Crystal & Space group & experiment & Theory & Remark & Result \\
\hline
Bi$_2$O$_2$S & Pnma & - & r2SCAN+D4 & - & mass density 9.04 g/cm³; formation energy with respect to competing phases -37 meV atom⁻¹ \\
Sr2Cu2PdO4Cl2 & I4/mmm & - & a study of an altermagnet's splitting in HSE06 (with r2SCAN+rVV10's k-mesh correction) & from a coarse k-mesh & mean AM spin splitting at the HSE06 level 0.041 eV \\
FeMn$_3$Lu$_2$ & C2/m & - & GGA-PBE & - & E$_{form}$ 0.0 eV atom⁻¹ \\
SrMnP$_2$O$_8$ & P$\bar{3}$ & - & r2SCAN+U & - & volume per atom 12 Å^3/atom \\
InPd$_2$Lu$_2$ & P4/mbm & - & r²SCAN & - & mass density 10.82 g/cm³; formation energy with respect to competing phases -14 meV atom⁻¹; cohesive energy of the solid 4.76 eV atom⁻¹; N(E$_F$) 0.45 per eV per atom \\
Ni$_9$WZr$_2$ & P$\bar{4}$m2 & - & r²SCAN & - & mass density 9.85 g/cm³; formation energy with respect to competing phases 97 meV atom⁻¹; cohesive energy of the solid 5.32 eV atom⁻¹; N(E$_F$) 0.67 per eV per atom \\
NiHf$_2$P$_2$ & P6$_3$/mmc & - & r²SCAN & - & occupied Ni d-state mismatch relative to copper 0.38 eV \\
YBO$_3$ & P2$_1$2$_1$2$_1$ & - & r²SCAN & - & mass density 4.81 g/cm³; formation energy with respect to competing phases 89 meV atom⁻¹; cohesive energy of the solid 7.06 eV atom⁻¹ \\
BaFe2O4 & Ama2 & - & PBE+U & - & E$_{form}$ -2.2 eV atom⁻¹ \\
CaBr$_2$ & P$\bar{3}$m1 & CaBr2 (Pnnm): formation enthalpy = -675 kJ/mol (298 K) & GGA-PBE & - & E$_{form}$ -2.1 eV atom⁻¹ \\
YMn2As2 & I4/mmm & - & r²SCAN & - & maximum local moment m$_{max}$ 3.69 Bohr magnetons; spontaneous magnetization 0.00 T; abs((N_↑ − N_↓)/(N_↑ + N_↓)) at E$_F$ 0.0 %; E(lowest non-FM order) − E(FM) -137 meV per magnetic atom \\
CrMoCl6 & P-62m & - & r2SCAN+U & - & mass density 2.80 g/cm³; formation energy with respect to competing phases 39 meV atom⁻¹ \\